DFT results

Calculations on an ordered monolayer of the amine C8H19N (R-NH2 → RNH2*, R = octyl) on pristine (111) face of Cu2O with BEEF-vdW on rev-vdW-DF2 geometries (remark: not checked against measurements; a non-stoichiometric surface may be more stable; a small difference, which magnifies errors; at one density or more, not every molecule is bonded to the surface; at one density or more, includes a rearrangement of the surface) yield an energy change per molecule added on taking the packing density from 3.23 to 4.84 per nm² (negative if energy is released) of -0.6 eV. Calculations on a missing La atom in hexagonal La2O3 (charge 0, spin 1/2, about C1 symmetry, nucleus: La with 7 O at 2.27 to 2.93 Å, 4.74 Å from the atom with the most spin) with hybrid DFT (HSE06) (remark: a lower, rearranged state exists; the state is in doubt; the isotropic part lacks core polarization) yield a ¹³⁹La isotropic hyperfine coupling constant of 2.49 MHz and a lanthanum-139 axial hyperfine parameter b (with A∥ = a + 2b) of 0.50 MHz. With RPBE//rev-vdW-DF2, we obtain for the reaction Ir(EtCp)(chd)* → Ir(chd)* + (EtCp)* on Ir(111) precovered with 1.2 (EtCp) per nm² (1.61 nm² cell, chd: 1,3-cyclohexadiene) (remark: DFT didn't follow the whole path; the saddle is mainly another motion than the bond's breaking; the reactant is unbound in this method, so this means little) an activation energy from the adsorbed reactant of 1.49 eV. With rev-vdW-DF2, we obtain for the band of the Hf-O stretch of OH bonded to Hf (one mode per cell) at the reacting site before the step Hf-O-H* + SiH3(NiPr2) → Hf-O-SiH3* + HNiPr2 (earlier: HfCl4 binds at O-H and loses Cl as HCl, then H2O replaces the grafted group's Cl with OH, releasing HCl (three times)) on α-cristobalite SiO2(101) with a single-silanol density of 4.9 nm⁻² (1.6 nm² cell) (remark: such values missed their lab check in r2SCAN+rVV10; less sure, as it couples to atoms that were held) an ω_harm of 685 cm-1. Calculations on Sr on the Al site in 2H-AlN (charge -1, no free-carrier scattering, 1e20 defects/cm³, averaged over directions) with HSE06 (partly with r²SCAN force constants) + T-matrix and Boltzmann transport (remark: the same calculation in r2SCAN missed its lab check on dopants that give free carriers; the defect's scattering is probably a little low) yield a lattice thermal conductivity at 300 K with a boundary scattering length of 20 nm of 27.3 W/m·K, a lattice thermal conductivity at 300 K with a boundary scattering length of 100 nm of 53.3 W/m·K and a lattice thermal conductivity at 300 K with a boundary scattering length of 1000 nm of 77.6 W/m·K. With PBEsol + non-self-consistent spin-orbit coupling, we obtain for a self-supporting film (orientation (111), thickness 0.9 nm) of Pt [Fm-3m, cubic] (4 atomic layers, 300 K, current along [1-21]) (remark: not checked against measurements) a ballistic conductance per width G/W at -0.2 eV relative to the Fermi level of 18.2 G₀/nm, a ballistic conductance per width G/W at -0.1 eV relative to the Fermi level of 18.4 G₀/nm, a ballistic conductance per width G/W at +0.1 eV relative to the Fermi level of 15.6 G₀/nm and a ballistic conductance per width G/W at +0.2 eV relative to the Fermi level of 15.3 G₀/nm. With r²SCAN+rVV10, we obtain for tetragonal (P42/nmc) HfO2 (clamped to the polar phase's (101) plane at +3% biaxial strain, in its own lowest orientation) (remark: not checked against measurements; the tetragonal cell is distorted, and is tetragonal only on average) a computed band gap of 5.32 eV. With hybrid DFT (HSE06), we obtain for interstitial F in BN [F-43m] (charge +1) (remark: from a small supercell, whose images affect the defect strongly) a smallest eigenvalue of the on-site force-constant matrix of F of 4.9 eV/Å², an on-site force constant of F along the intermediate principal axis of 20.9 eV/Å² and an on-site spring constant k_max of fluorine in the direction of greatest stiffness of 84.1 eV/Å². With transition-state theory on ωB97M-V//PBE0-D3(BJ), we obtain for the gas-phase reaction IrCl(CO)2 + H2 → IrH(CO)2 + HCl (remark: not checked against measurements; the saddle lies below the separated products; oxidative addition wasn't searched) a common logarithm of the pseudo-unimolecular rate constant in s⁻¹ at 200 °C with the co-reactant at 100 Pa of -2.5, a common logarithm of the pseudo-unimolecular rate constant in s⁻¹ at 300 °C with the co-reactant at 100 Pa of -0.6 and a common logarithm of the pseudo-unimolecular rate constant in s⁻¹ at 400 °C with the co-reactant at 100 Pa of 0.7. With hybrid DFT (HSE06), we obtain for Sr on the Ta site in B-Ta2O5 [C2/c, monoclinic] a shortest Sr–O bond length, q = -3 of 2.24 Å and an off-centre displacement of the Sr atom at charge -3 of 0.17 Å. With DFT (PBEsol), we obtain for Pd_3 supported on CH3-passivated Si(111), every top-layer Si atom capped by a single CH3 (unreacted with the surface) (remark: the same calculation in r2SCAN+rVV10 missed its lab check; may include a change of the surface itself; a lower flat form between the capping groups may have been missed; rests on an intact structure that is metastable against reacting with the surface; the flat form may be barely stable, or a saddle) an energy of the heaped or upright form less the flat-lying form of -1.15 eV. Calculations on dissociative ionization of gaseous SiCl2(C2H4) by electron impact to give rearranged SiCl(C2H4)⁺, neutral Cl and 2 outgoing electrons with r²SCAN-D4//ωB97X-D3(BJ) (remark: not checked against measurements) yield a thermochemical onset at 0 K of 12.00 eV.